Calculated properties

When H2LiN (I-4) is measured, the density is 1.18 g/cm³ (298 K). At the HSE06 level, tetragonal H$_{2}$LiN shows a calculated direct gap E$_{g}$^dir of 5.00 eV, a density of 1.20 g/cm3 and a decomposition energy ΔE$_{d}$ (compound minus competing phases) of -80 meV/atom.
According to r²SCAN, ScTa3S6 (space group P6322) has a calculated direct gap E$_{g}$^dir of 0.61 eV.
When Bi2O3 (β, tetragonal, P-421c) is measured, the band gap is 2.58 eV. According to HSE06, Bi2O3 (space group R-3c) has a calculated direct gap E$_{g}$^dir of 3.55 eV.
According to r²SCANh, HgMoO$_{4}$ (space group C2/c) has a calculated direct gap E$_{g}$^dir of 3.66 eV, a density of 7.29 g/cm3 and a decomposition energy ΔE$_{d}$ (compound minus competing phases) of -72 meV/atom.